Calculated properties

Formula & Space group & Functional & Theoretical band gap [eV] \\
\hline
Sr3PtIn3Sn2 & P-62m & HSE06 & 0.00 \\